* 4H-silicon carbide, Be$_\text{Si}$–F$_\text{i}$ complex, 4H polytype, charge 0, spin 1/2, on the hexagonal site of Si, about Cs symmetry, nucleus: C with 4 Si at 1.88 to 1.89 Å, 2.87 Å from the atom with the most spin, mean of 2 alike: hybrid DFT (HSE06) isotropic ¹³C hyperfine coupling a 12.5 MHz, axial ¹³C hyperfine coupling b (A∥ = a + 2b) 4.11 MHz, net spin on the atom (in its Voronoi cell) 0.035 electrons, net s spin on the atom (in its PAW sphere) 0.002 electrons, net p spin on the atom (in its PAW sphere) 0.021 electrons
* carbon in Fd-3m, Pd$_\text{C}$ defect, charge 0, spin 1, about C3v symmetry, nucleus: C with 4 C at 1.51 to 1.56 Å and 1 Pd at 2.49 Å, 2.49 Å from the atom with the most spin, mean of 3 alike: hybrid DFT (HSE06) isotropic ¹³C hyperfine coupling a -7.03 MHz, axial ¹³C hyperfine coupling b (A∥ = a + 2b) 0.39 MHz, net spin on the atom (in its Voronoi cell) -0.004 electrons, net s spin on the atom (in its PAW sphere) -0.002 electrons, net p spin on the atom (in its PAW sphere) -0.009 electrons